At the r2SCAN level, PtCuO2 (Pmna) shows a bulk elastic modulus of 183 GPa.

According to r2SCAN+rVV10, Y2CH2 (P-3m1) has a bulk elastic modulus of 101 GPa.

At the r2SCAN+rVV10 level, RuAsTe (P2_1/c) shows a bulk elastic modulus of 137 GPa.

At the r2SCAN level, Ti4As3 (I-43d) shows a bulk elastic modulus of 141 GPa.

According to r2SCAN, Al2Zr9Sc (P4/mmm) has a bulk elastic modulus of 94 GPa.

According to PBEsol, LiPt3B (P-62m) has a bulk elastic modulus of 202 GPa.

According to PBEsol, ScZr2In (I4/mmm) has a bulk elastic modulus of 91 GPa.

At the r2SCAN level, Ni5ThSi3 (Pnma) shows a bulk elastic modulus of 178 GPa.

According to r2SCAN+rVV10, PtSbI (P4_2/mmc) has a bulk elastic modulus of 40 GPa.

At the r2SCAN level, LaGeS3 (P2_1/c) shows a bulk elastic modulus of 48 GPa.

At the r2SCAN level, Sc2GeTe4 (C2/m) shows a bulk elastic modulus of 37 GPa.

According to r2SCAN, Pd2NiAgO6 (Cmmm) has a bulk elastic modulus of 206 GPa.

According to r2SCAN, AlGaFe6 (Cmmm) has a bulk elastic modulus of 172 GPa.

At the r2SCAN+U+rVV10 level, TiNi4GeO8 (F-43m) shows a bulk elastic modulus of 206 GPa.

At the PBEsol level, CsCl-type InLa shows a bulk elastic modulus of 54 GPa.

According to r2SCAN, PtNiGe2 (P2_1/m) has a bulk elastic modulus of 155 GPa.